First-principles data

Ga3AlN3P (Pm, No. 6) was studied in r2SCAN0, where its calculated widest gap near the Fermi level equals 1.673 eV and its calculated gap between filled and empty levels equals 1.673 eV. Within SevenNet-0 (machine-learned potential), hydrogen incorporated on the oxygen sublattice (H(O)) in delafossite CuAlO2 (R-3m, No. 166) (1 of 14 replaced) is found to have a substitution energy of 4.1 eV.